Simulation summary

Ba2SrFeO6 [I4/m] was studied in PBEsol, where its lattice constant a equals 5.898 Å and its lattice constant c equals 8.362 Å.
Ca at the Ta position in zinc tantalate [#136] (1-in-8 replacement) was studied in r2SCAN, where its lattice constant a equals 4.760 Å, its lattice constant c equals 9.380 Å, its mean distance from the doped site to its 6 nearest neighbours equals 2.272 Å and its change in volume per atom equals 2.458 %.